Simulation summary

C at the Σ9 (111)/(-1-15)[1-10] asymmetric tilt grain boundary in fcc Cu, areal solute density 1.0 atoms/nm² by GGA-PBEsol (remark: the same calculation in r2SCAN missed its lab check; a lower structure may exist) => segregation energy at the most stable site, relative to the most stable site in bulk Cu (negative = bound) -0.71 eV
amorphous multicomponent oxide with In, Ga and Zn cations in a mole ratio of 4:1:1, H atom (of a hydroxyl; nearest O at 0.983 and 1.72 Å; its O has In at 2.19 Å (which has 6 O), In at 2.20 Å (6 O)) at interstitial H (charge +1; as a hydroxyl; nearest metals In at 2.4 Å, In at 2.8 Å, In at 2.8 Å, In at 2.9 Å and Ga at 3.0 Å) by r²SCAN (remark: such values missed their lab check, which had only other elements; a learned potential made the glass) => electric quadrupole coupling constant C_Q of the ²H nucleus 0.240 MHz, quadrupole asymmetry parameter η 0.09
4H-SiC, B_{Si}-B_{Si} associate, 4H polytype, charge -1, spin 1/2, on the hexagonal site of Si and the hexagonal site of Si, about C1 symmetry, nucleus: B with 4 C at 1.67 to 1.79 Å, part of the defect, 1.67 Å from the atom with the most spin by HSE (remark: in a test radical the isotropic part was over 25% off the all-electron value) => boron-11 hyperfine tensor eigenvalue closest to zero -16.9 MHz, ¹¹B principal hyperfine component A2 (intermediate in magnitude) -21.0 MHz, largest-magnitude principal value of the ¹¹B hyperfine tensor -22.4 MHz, core-polarization correction to the ¹¹B Fermi-contact hyperfine coupling 1.15 MHz
rutile GeO2, Ta_{i} center by r²SCAN with HSE06 band edges (remark: a lower state may be missing; a further charge may be stable) => highest stable charge state 5 e, q_min (lowest stable charge state) 1 e
a-HfO2 functionalized with OH at 6.7 groups/nm², C atom (in C2F3O2; bonded to 3 F and C) of reacted CF3COOH (split into C2F3O2 (on Hf) and H (on O)), surface concentration Γ = 0.84 nm⁻² by r²SCAN+rVV10 (remark: one small patch, and a learned potential made the glass; other products may be lower) => minimum bond distance r_min(C–F) 1.34 Å, maximum bond distance r_max(C–F) 1.35 Å, C-C bond distance 1.54 Å, height along the surface normal, measured from the adsorbate-free slab's topmost heavy atom 0.9 Å
the Σ5 (210)[001] symmetric tilt grain boundary in CsCl-type RhAl by RPBE (remark: not checked against measurements) => EGB 1.451 J/m²
an adlayer of SiF on Si-terminated C54-TiSi2(111), 1.36 nm² cell by optB88-vdW//rev-vdW-DF2 (remark: not checked against measurements; at best metastable in rev-vdW-DF2) => average formation energy per adsorbate at a coverage of 5.9 nm⁻², relative to gas-phase HF, SiH4 and H2 -1.43 eV
gaseous Al(CF3), name: (trifluoromethyl)aluminium by ωB97M-V//ωB97X-D3(BJ) (remark: not checked against measurements) => vertical electron affinity EA_v 0.42 eV, adiabatic electron affinity 0.51 eV, vertical detachment energy (VDE) of the anion 0.55 eV
amorphous SiO2 with 4.1 OH per 100 Å² of surface, reaction O-H* + Hf(NO3)4 → O-Hf(NO3)3* + HNO3 at a full inhibitor layer of bis(dimethylamino)dimethylsilane (bound by SiMe2(NMe2)2 + H* → SiC4H12N* + C2H7N; 2.1 per nm²), lateral cell area 1.45 nm², under 10 Pa of gas by transition-state theory on optB88-vdW//r²SCAN+rVV10 (remark: not checked against measurements; from a constrained structure, not a true saddle; one patch of a glass that a learned potential made; the slab has a lower form; with estimated vibrations) => Arrhenius activation energy Ea with the adsorbed state as initial state, T = 250 °C 0.79 eV, base-10 logarithm of the unimolecular rate constant from the adsorbed state in s⁻¹ at 250 °C 3.9, log10 of the reactive sticking coefficient at 250 °C -7.6
α-AlF3(01-12) (CN = 5 site), reaction Al(en)* + 3 F* → Al vacancy + AlF3(en)(g) (en = ethylenediamine) at a top Al atom (originally bonded to 5 F), 1.92 nm^2 surface supercell by RPBE//r²SCAN+rVV10 (remark: not checked against measurements) => desorption energy (E_des) of the etch product 3.52 eV
wurtzite AlN, Pb_{Al} center by r²SCAN with HSE06 band edges (remark: this method missed its lab check) => highest stable charge state 1 e, q_min (lowest stable charge state) -1 e
a free-standing (101) film of 8 cation layers cut from tetragonal (P42/nmc) ZrO2, indexed on a 3.6 × 3.6 × 5.2 Å cell, with 4 × (O replaced by 2 F) on each face per 45 Å² cell by r²SCAN+rVV10 (remark: not checked against measurements; it may have no barrier to the lower form; only metastable) => mean cation–O bond length for 3-coordinate O on the lower-vacuum-level side 2.11 Å, average Bader charge of 3-fold cation-coordinated oxygen at the lower-vacuum-level surface -1.28 e, mean cation–O bond length for 4-coordinate O on the lower-vacuum-level side 2.21 Å, average Bader charge of 4-fold cation-coordinated oxygen at the lower-vacuum-level surface -1.34 e